Computed values

DFT (PBEsol) gives Hf7N7Te3 [P-6m2] a density of 10.72 g/cm³, an energy above competing phases of 64 meV/atom and a states at Fermi level of 0.18 per eV per atom. r2SCAN meta-GGA gives hexagonal C6Ge4Hf12InTl [P-6] a net magnetic moment of 0.0 μB/atom. r2SCAN meta-GGA predicts that orthorhombic AlAu2Ir2Ti2 [Amm2] has a density of 13.80 g/cm³, an energy above competing phases of 63 meV/atom, a cohesive energy of 5.63 eV/atom and a states at Fermi level of 0.41 per eV per atom. r2SCAN meta-GGA predicts that monoclinic AsGa2Ge9Ta6 [C2] has a net magnetic moment of 0.0 μB/atom.